First-principles data

With HISS, we obtain for a N substitutional on O (N_O) in ordered Hf0.5Zr0.5O2 (Pc, No. 7) (O site, 2 Hf + 1 Zr neighbours at a mean 2.11 Å, net moment 1 μB at charge +2 and 0 μB at charge +1, metastable form at charge +1) (remark: the host also self-traps holes; such values missed their lab check) a free-to-bound emission linewidth at 0 K (hole capture in charge state +1) of 0.58 eV.
Calculations on C on O's site in alpha-Al2O3 (R-3c) (net spin 0 μB at charge +6 and 1 μB at charge +5, in a metastable form at charge +6) with DD-r2SCAN (remark: it has rearranged away from the named sites; one charge is never the lowest (negative U); the same atoms are lower as another defect; an unsure charge correction; such values missed their lab check) yield a free-to-bound emission linewidth at 0 K (electron capture in charge state +6) of 0.86 eV.
Calculations on a vanadium substitutional on Ga in monoclinic gallium(III) oxide (Ga site surrounded by 4 O atoms averaging 1.84 Å away, m_tot(q = +2) = 0 μB, m_tot(q = +1) = 1 μB, q = +1 not in its ground-state configuration) with HISS (remark: such values missed their lab check) yield a free-to-bound emission linewidth at 0 K (electron capture in charge state +2) of 0.66 eV.
Calculations on Sc on Hf's site next to a vacancy of O in monoclinic HfO2 (P21/c) (on the O site with 4 Hf neighbours at a mean 2.20 Å, net spin 0 μB at charge -1 and 1 μB at charge -2) with DD-r2SCAN (remark: the pair isn't bound at some charges; the host also self-traps holes; such values missed their lab check) yield a free-to-bound emission linewidth at 0 K (hole capture in charge state -2) of 0.47 eV.